Computed values

[HSEsol] Ba2TiSe4 (space group P21/m), neutral O interstitial, 28-atom cell: calculated widest gap near the Fermi level = 2.727 eV, calculated gap between filled and empty levels = 2.727 eV
[DFT-PBEsol] tetragonal perovskite SrHfO3, In_Sr, 1 in 8: calculated widest gap near the Fermi level = 1.947 eV, calculated gap between filled and empty levels = 0.201 eV [measured: undoped SrHfO3 (cubic perovskite, Pm-3m): band gap 6.1 eV]
[HISS] thortveitite-type In2Si2O7, C_O (site 3 of 3), 1 in 28 (remark: doubtful: the cell isn't fully relaxed): calculated widest gap near the Fermi level = 3.699 eV, calculated gap between filled and empty levels = 3.699 eV, net spin moment of the cell = 2 μB, largest spin moment on one atom = 0.980 μB
[DFT-PBEsol] Cs5CuO2Te (space group P4/mmm), Zn_Cu, 1 in 4 (remark: doubtful: the moment doesn't fit the electron count, so bands are partly filled on this k-mesh): calculated widest gap near the Fermi level = 0.397 eV, calculated gap between filled and empty levels = 0.000 eV
[MS2] Ga4P3As (space group P2221), neutral Ga vacancy (next to 1 As and 3 P), 32-atom cell: calculated widest gap near the Fermi level = 1.336 eV, calculated gap between filled and empty levels = 0.000 eV [measured: GaP0.75As0.25 (alloy, F-43m): band gap 2.12 eV (300 K, indirect, single-crystal epitaxial film, optical measurement)]
[PBE0] Li2PbSnS2Se2 (space group C2): calculated widest gap near the Fermi level = 3.237 eV, calculated gap between filled and empty levels = 3.237 eV
[DFT-PBEsol] KAg3ZrSe4 (space group P-43m), Cd substituting for Ag, 16.7% Cd: calculated widest gap near the Fermi level = 0.640 eV, calculated gap between filled and empty levels = 0.000 eV
[rVV10] HfPt2S6 (space group R-3), Bi_Hf, 1 in 4 (remark: doubtful: the moment doesn't fit the electron count, so bands are partly filled on this k-mesh): calculated widest gap near the Fermi level = 0.398 eV, calculated gap between filled and empty levels = 0.000 eV
[DFT-HSE06] BaCoP2O7 (space group P-1), N_O (site 2 of 7), 3.57% N: calculated widest gap near the Fermi level = 2.885 eV, calculated gap between filled and empty levels = 2.885 eV, net spin moment of the cell = 13 μB, largest spin moment on one atom = 2.913 μB
[RS-DDH] InAsO4 (space group Cmcm): calculated widest gap near the Fermi level = 4.605 eV, calculated gap between filled and empty levels = 4.605 eV
[DFT-HSE06] ordered Ga0.625Al0.375Sb (space group Cm), Sn_Sb (site 2 of 8), 1 in 24: calculated widest gap near the Fermi level = 0.728 eV, calculated gap between filled and empty levels = 0.000 eV
[ωB97X] Na2CdSnCl6 (space group R3): calculated widest gap near the Fermi level = 8.558 eV, calculated gap between filled and empty levels = 8.558 eV
[mTASK] ordered Ga0.25Al0.75As (space group I-42m), Si_Al (site 1 of 2), 1 in 15: calculated widest gap near the Fermi level = 2.554 eV, calculated gap between filled and empty levels = 0.000 eV [measured: undoped Ga0.25Al0.75As (alloy, F-43m): band gap 2.0 eV (300 K, indirect, Schottky barrier photoresponse)]
[r2SCANh] trirutile Ta2VO6, Sb_V, 1 in 4 (remark: not the ground state; doubtful: the moment doesn't fit the electron count, so bands are partly filled on this k-mesh): calculated widest gap near the Fermi level = 0.881 eV, calculated gap between filled and empty levels = 0.000 eV, net spin moment of the cell = 9.75 μB, largest spin moment on one atom = 2.342 μB
[DFT-PBEsol] RbKNaSb (space group F-43m), neutral K vacancy, 32-atom cell (remark: doubtful: the moment doesn't fit the electron count, so bands are partly filled on this k-mesh): calculated widest gap near the Fermi level = 0.755 eV, calculated gap between filled and empty levels = 0.000 eV
[DD-r2SCANH] KLa2TaO6 (space group R3), Sr substituting for K, 1 in 4: calculated widest gap near the Fermi level = 3.974 eV, calculated gap between filled and empty levels = 1.993 eV, net spin moment of the cell = 1 μB, largest spin moment on one atom = 0.483 μB